r2SCAN run on Ag2CuS2 (space group Immm) finished: n(Ag 4d) per atom summed over filled states = 9.8, silver 4d band centre (filled states only, Fermi level at zero) = -4.19 eV, n(Cu 3d) per atom summed over filled states = 9.5, copper 3d band centre (filled states only, Fermi level at zero) = -2.93 eV, n(S 3p) per atom summed over filled states = 4.9, sulfur 3p band centre (filled states only, Fermi level at zero) = -3.90 eV